DFT results

At the r2SCAN level, Nb₂RuAu in P4/mmm shows a bulk resistivity times mean free path along the axis where the product is largest of 8.06 ×10⁻¹⁶ Ω m².